crystal & symmetry & case & theory & remark & result & lab value \\
\hline
tetragonal Pd$_{2}$Si & I4/mmm & - & PW91 & doubtful: it includes the strain energy of another functional's geometry & formation enthalpy -0.61 eV atom⁻¹ & Pd2Si (P-62m): formation enthalpy = -240.2 kJ/mol \\
tetragonal MoGeSi & I4mm & - & optB86b-vdW & - & volume 14.3 Å³/atom & - \\
trigonal LaScO$_{3}$ & P3m1 & at 2 GPa & r²SCAN & - & hole effective mass (harmonic mean over directions) 2.030 mₑ & - \\
rhombohedral CuAlNBr & R3m & - & PET-OMat-S (machine-learned potential) & - & formation enthalpy 0.03 eV atom⁻¹ & - \\
orthorhombic ScPb$_{2}$NbO$_{6}$ & Pmm2 & -3% (010) biaxial strain & GGA-PBEsol & - & volume 13.1 Å³/atom & - \\
orthorhombic Sr$_{2}$ZrTiO$_{6}$ & Amm2 & - & GGA-PBE & doubtful & hole effective mass (harmonic mean over directions) 1.375 mₑ & - \\
tetragonal TiOF$_{2}$ & P4/mmm & at 1.5 GPa & GGA-PBEsol & doubtful & electron effective mass 1.25 mₑ & - \\
tetragonal NiCoPtAl$_{3}$ & P4mm & - & GGA-PBE & - & volume 12.9 Å³/atom & - \\
V5CN4 & R-3m & +1% biaxial strain in the (11-20) plane & r²SCAN & - & lattice parameter c 35.96 Å; ρ 6.092 g/cm3; mean nearest-neighbour (NN) spacing 2.044 Å; d$_{min}$(N–first shell) 2.046 Å; distance from N to its farthest first-shell neighbor 2.144 Å; strain perpendicular to the (11$\bar{2}$0) plane -0.694 % & - \\
monoclinic GaB$_{2}$N$_{2}$As & Cm & -1.2% (001) biaxial strain & LDA & - & strain energy 3.527 meV atom⁻¹; direction-averaged in-plane stress σ$_{ip}$ (positive for tension) -4.436 GPa & - \\
YSc5N6 & P-3m1 & - & PET-OMAD-S (machine-learned potential) & - & formation enthalpy -2.04 eV atom⁻¹ & - \\
hexagonal BaCl$_{2}$ & - & under uniaxial strain of -1% in the [11$\bar{2}$0] direction & HSE06@PBE & - & computed smallest direct gap 5.842 eV & - \\
tetragonal Sr$_{3}$ZnFe$_{2}$O$_{6}$ & P4/mmm & - & GGA-PBEsol & - & volume 13.1 Å³/atom & - \\
cubic NiFe$_{2}$ & Fm$\bar{3}$m & - & SevenNet-0 (machine-learned potential) & - & lowest optical-branch frequency at the BZ center (negative for an imaginary mode) 185.1 1/cm & - \\
trigonal InAl$_{2}$P$_{3}$ & P3m1 & under uniaxial strain of +1% in the [1$\bar{1}$00] direction & GGA-PBE & - & strain energy 0.744 meV atom⁻¹; uniaxial stress (+ tensile, − compressive) 1.075 GPa & - \\
orthorhombic GaAl$_{4}$Sb$_{5}$ & Imm2 & -1.5% (010) biaxial strain & GGA-PBEsol & - & lattice parameter along the a axis 4.295 Å; b lattice parameter 22.00 Å; lattice parameter c 6.058 Å; ρ 4.563 g/cm3; mean nearest-neighbour (NN) spacing 2.641 Å; d$_{min}$(Al–first shell) 2.644 Å & - \\